First-principles data

Compound	Space group	Method	Remark	Top optical phonon [cm⁻¹]
Cu3CaB2	P6/mmm, no. 191	SevenNet-l3i5 (machine-learned potential)	without LO-TO splitting	449